{"compound": "Cl interstitial in low-density amorphous InGaZnO₄ (5.24 g/cm³)", "system": "for E_F at the CB minimum and ½Cl₂ as the reservoir, at the position where Cl settles at charge -1 as chloride, with bond distances of 2.47 Å to Zn and of 2.64 and 2.71 Å to In", "method": "DD-PBE0", "remark": "a learned potential made the glass; not checked against measurements; one site in one model", "formation energy (charge -1) [eV]": -2.00}
{"compound": "interstitial F in amorphous In-Ga-Zn oxide (In:Ga:Zn = 4:2:3)", "system": "at a site where it rests at charge -1 as a fluoride ion, with F bonded to Zn at 2.00 Å, In at 2.24 Å, In at 2.25 Å, Fermi level at the conduction band minimum, against ½F2", "method": "DD-PBE0", "remark": "a learned potential made the glass; not checked against measurements; one site in one model", "formation energy (charge -1) [eV]": -3.21}
{"compound": "CH₃C(O)₂CHC(CH₂)O on the (110) surface of molybdenum", "method": "r2SCAN+rVV10//rev-vdW-DF2", "remark": "the same calculation in rev-vdW-DF2 missed its lab check", "formation energy (against CH4(g), H2O(g) and H2(g)) [eV]": 2.21}
{"compound": "SiBr₂N(CH₃)₂ on Si-terminated hexagonal MoSi₂(101̄1)", "method": "optB88-vdW//rev-vdW-DF2", "remark": "the same calculation in rev-vdW-DF2 missed its lab check", "formation energy (against CH4(g), NH3(g), SiH4(g), HBr(g) and H2(g)) [eV]": -1.68}
{"compound": "interstitial F in amorphous In-Zn oxide (In:Zn = 1:5)", "system": "at a site where it rests at charge -1 as a fluoride ion, with F bonded to Zn at 2.10 Å, In at 2.21 Å, In at 2.28 Å, Fermi level at the conduction band minimum, against ½F2", "method": "DD-PBE0", "remark": "a learned potential made the glass; not checked against measurements; one site in one model", "formation energy (charge -1) [eV]": -3.59}
{"compound": "F_i defect in amorphous In-Ga-Zn oxide, cation ratio In:Ga:Zn = 3:1:1", "system": "fluoride site in the -1 state, F bound to 3 In (2.23, 2.34, 2.53 Å), E_F at the CB edge, vs. ½F₂", "method": "HISS", "remark": "a learned potential made the glass; not checked against measurements; one site in one model", "formation energy (charge -1) [eV]": -3.53}
{"compound": "interstitial oxygen in amorphous In₂O₃", "system": "at a site where it rests at charge 0 as a peroxide ion, with O bonded to In at 2.24 Å, In at 2.37 Å, In at 2.47 Å, and O bonded to In at 2.28 Å, In at 2.29 Å, In at 2.31 Å, Fermi level at the conduction band minimum, against ½O2", "method": "HSE06 (relaxed in HSE06)", "remark": "a learned potential made the glass; not checked against measurements, and a related check on crystals missed; one site in one model", "formation energy (charge 0) [eV]": 0.63, "formation energy (charge -1) [eV]": 0.49, "formation energy (charge -2) [eV]": -0.26}
{"compound": "N(CH₃)₂/θ-CuAl₂(001) (Al-terminated)", "method": "rev-vdW-DF2", "remark": "this method missed its lab check", "formation energy (against CH4(g), NH3(g) and H2(g)) [eV]": 0.85}
{"compound": "CH₂CH on CH/Ru(0001) at a precoverage of 9.8 CH/nm²", "system": "simulation cell of 1.02 nm² in the surface plane", "method": "rev-vdW-DF2", "remark": "this method missed its lab check on clean surfaces", "formation energy (against CH4(g) and H2(g)) [eV]": 1.49, "change in adsorption energy from the clean surface (positive if weaker) [eV]": 0.27}
{"compound": "CHNC adsorbed on Ir(111)", "method": "RPBE//rev-vdW-DF2", "remark": "the same calculation in rev-vdW-DF2 missed its lab check", "formation energy (against CH4(g), NH3(g) and H2(g)) [eV]": 4.32}
{"compound": "an O vacancy near the interface of Hf0.5Zr0.5O2/SiO2 on Si(001)", "system": "1.8 Å into the amorphous Hf0.5Zr0.5O2 from interface 3, the second interface of SiO2 with Hf0.5Zr0.5O2, at a site bonded to 1 Hf + 1 Si, Fermi level at the VBM of Si, against O2 molecules", "method": "r2SCAN", "remark": "one site in one model; not converged with the cell's size; a lower structure may be missing; not checked against measurements", "formation energy (charge +2) [eV]": 7.10}
{"compound": "SiBrI adsorbed on C54-TiSi₂(111) with Si termination", "method": "r2SCAN+rVV10//rev-vdW-DF2", "remark": "the same calculation in rev-vdW-DF2 missed its lab check; some starts fell apart, so it may be short-lived", "formation energy (against HBr(g), SiH4(g), HI(g) and H2(g)) [eV]": -2.23}